{"formula": "a-Al2O3 (7.2 OH/nm²)", "case": "reaction O-H* + MoCp2H2 → O-MoH2(C5H5)* + CpH (MoCp2H2 = bis(cyclopentadienyl)dihydridomolybdenum) at a full inhibitor layer of aniline (bound by aniline + OH* → C6H6N* + H2O; 4.5 per nm²), less one molecule per cell,, A = 1.11 nm², P = 10 Pa", "xc": "transition-state theory on HSE06-D3(BJ)//r2SCAN+rVV10", "remark": "not checked against measurements; from a constrained structure, not a true saddle; one patch of a glass that a learned potential made; the slab has a lower form; with estimated vibrations", "log10 of the first-order rate constant for reaction of the adsorbed species, in s⁻¹, at 250 °C": -48.1}
{"formula": "a-Si3N4 surface bearing 4.3 NH2 groups and 4.3 NH groups per nm²", "case": "reaction Ru(C6H6)(chd) → Ru(C6H6)* + chd (Ru(C6H6)(chd) = (benzene)(1,3-cyclohexadiene)ruthenium) at a full inhibitor layer of acetylacetone (enol) (bound by Hacac + NH2* → C5H7O2* + NH3; 3.4 per nm²), A = 1.16 nm², P = 10 Pa", "xc": "transition-state theory on optB88-vdW//r2SCAN+rVV10", "remark": "not checked against measurements; a structure isn't fully relaxed; from a constrained structure, not a true saddle; its edge-sharing tetrahedra may be unusually reactive; one patch of a glass that a learned potential made; other bonds change too; the slab has a lower form; with estimated vibrations", "log10 of the first-order rate constant for reaction of the adsorbed species, in s⁻¹, at 250 °C": -56.2}
{"formula": "methyl-functionalized amorphous SiO2 (model of SiOCH) with 2.8 Si-CH3/nm² and 1.4 OH/nm²", "case": "reaction [CHO2]* + Ru(tmm)(CO)3 → [CHO2]Ru(tmm)(CO)2* + CO (Ru(tmm)(CO)3 = tricarbonyl(trimethylenemethane)ruthenium) at a full inhibitor layer of HCOOH (bound by HCOOH + OH* → CHO2* + H2O; 1.4 per nm²), less one molecule per cell,, A = 1.45 nm², P = 10 Pa", "xc": "transition-state theory on rev-vdW-DF2//r2SCAN+rVV10", "remark": "not checked against measurements; from a constrained structure, not a true saddle; one patch of a glass that a learned potential made; the slab may have a lower form; with estimated vibrations", "log10 of the first-order rate constant for reaction of the adsorbed species, in s⁻¹, at 250 °C": -5.0}
{"formula": "clean tungsten (110) surface", "case": "reaction [C5H7O2]* + Hf(NMe2)4 → NMe2* + [C5H7O2]Hf(NMe2)3* (Hf(NMe2)4 = tetrakis(dimethylamido)hafnium) at a full inhibitor layer of acetylacetone (enol) (bound by Hacac → C5H7O2* + ½ H2; 2.7 per nm²), A = 1.48 nm², P = 10 Pa", "xc": "transition-state theory on rev-vdW-DF2//r2SCAN+rVV10", "remark": "not checked against measurements; from a constrained structure, not a true saddle; with estimated vibrations", "log10 of the first-order rate constant for reaction of the adsorbed species, in s⁻¹, at 250 °C": -21.2}
{"formula": "a-HfO2 (6.7 OH/nm²)", "case": "reaction O-H* + Hf(MeCp)2Me(OMe) → O-Hf(MeCp)2Me* + MeOH (Hf(MeCp)2Me(OMe) = methoxo(methyl)bis(methylcyclopentadienyl)hafnium) at a full inhibitor layer of aniline (bound by aniline + OH* → C6H6N* + H2O; 4.2 per nm²), A = 1.19 nm², P = 10 Pa", "xc": "transition-state theory on rev-vdW-DF2//r2SCAN+rVV10", "remark": "not checked against measurements; a surface atom is drawn up, over an unknown barrier; from a constrained structure, not a true saddle; one patch of a glass that a learned potential made; with estimated vibrations", "log10 of the first-order rate constant for reaction of the adsorbed species, in s⁻¹, at 250 °C": -23.5}
{"formula": "clean ruthenium (0001) surface", "case": "reaction Hf(OtBu)4 → Hf(OtBu)3* + OtBu* (Hf(OtBu)4 = tetrakis(tert-butoxo)hafnium) at a full inhibitor layer of 3-hexyne (bound by hexyne → C6H9* + ½ H2; 3.2 per nm²), less one molecule per cell,, A = 1.57 nm², P = 10 Pa", "xc": "transition-state theory on rev-vdW-DF2//r2SCAN+rVV10", "remark": "not checked against measurements; from a constrained structure, not a true saddle; the inhibitors move aside, over an unknown barrier; with estimated vibrations", "log10 of the first-order rate constant for reaction of the adsorbed species, in s⁻¹, at 250 °C": -20.1}